DFT results

SevenNet-0 (machine-learned potential) predicts that a neutral missing O atom (v_{O}) (site 4 of 4) in ordered Ge0.25Si0.75O2 (Pmmm, #47) (36-atom cell, μi = μi(pure element)) has a formation energy of 6.80 eV.
DFT (PBEsol) predicts that the (0 1 0) surface of zirconium digermanide (ZrGe2) (Cmcm, #63) (22.3 Å thick film) has an average nearest-neighbour interatomic distance of 2.690 angstrom, a separation of the film's two opposite outermost atomic planes of 20.35 angstrom and a min. internuclear distance of 2.605 angstrom.